Simulation summary

## α-cristobalite SiO$_2$(101) with 4.9 single Si-OH groups per nm², reaction O-SiH2I* + H2O + H2O → O-SiH2(OH)* + HI + H2O (co-reactant's ligand exchange; following O-H* + SiH2I2 → O-SiH2I* + HI; the grafted Si is bonded to one O of the surface), surface supercell of 1.63 nm²
ωB97M-V//r²SCAN+rVV10 with a CCSD(T) cluster correction results
remark: r2SCAN+rVV10 missed its lab check on barriers; a higher saddle may lie on the way
activation barrier (from an intermediate): 0.50 eV
transition-state energy (relative to the separated reactants): -0.41 eV
reverse barrier (from an intermediate): 0.82 eV
overall barrier (largest rise from any state to a later one, desorption included): 1.11 eV

## H/Si(100)-(2×1) at one H per dimer atom, reaction Si-H* + MoOF4 → Si-F* + MoHOF3, supercell area of 1.18 nm²
rev-vdW-DF2//r²SCAN+rVV10 results
remark: r2SCAN+rVV10 missed its lab check on barriers; an electron probably moves on adsorption
activation barrier (from the adsorbed state): 0.81 eV